DFT results

Q: What does hybrid DFT (HSE06) give for an O vacancy with added 2 H near the interface of amorphous Al2O3 on amorphous InGaZnO4 (0.4 Å into the amorphous Al2O3 from interface 2) (remark: one site in one model; includes a wider rearrangement of the stack; an unsure charge correction; a lower structure may be missing; the passivant doesn't stay bonded at the defect; not checked against measurements)?
A: The reaction energy for defect passivation using H2 molecules as source or sink of atoms, Fermi level at the middle of the amorphous InGaZnO4 band gap (exothermic negative) is -3.54 eV.

Task: estimate the HISS result for an N dangling bond (backed by two Si) with added H near the interface of nitrided SiO2 on Si(001) (2.0 Å into the a-SiO2 from interface 2) (remark: one site in one model; a lower structure may be missing; the same calculation in HSE06 missed its lab check).
Answer: passivation energy relative to H2 molecules (negative if exothermic) with the Fermi level at Si midgap -2.31 eV

Q: What does DFT (r2SCAN) give for V_O+2H near the interface of a-SiO2 on a-InGaZnO4 (model 2) (3.2 Å into the a-InGaZnO4 from interface 1) (remark: one site in one model; a nearby site is lower; a lower state of another sort isn't counted; a lower structure may be missing; the passivant doesn't stay bonded at the defect; the defect moves or rebonds away from this site; an unsure charge correction; its depth differs with its charge; not checked against measurements)?
A: The reaction energy for defect passivation using H2 molecules as source or sink of atoms, Fermi level at the middle of the amorphous InGaZnO4 band gap (exothermic negative) is -3.81 eV.

Task: estimate the HISS result for V_O with 2 added H near the a-HfO2/a-In2O3 interface (1.3 Å into the a-In2O3 from interface 1) (remark: one site in one model; a nearby site is lower; a lower state of another sort isn't counted; a lower structure may be missing; the passivant doesn't stay bonded at the defect; not checked against measurements).
Answer: reaction energy for defect passivation using H2 molecules as source or sink of atoms, Fermi level at the middle of the amorphous In2O3 band gap (exothermic negative) -3.15 eV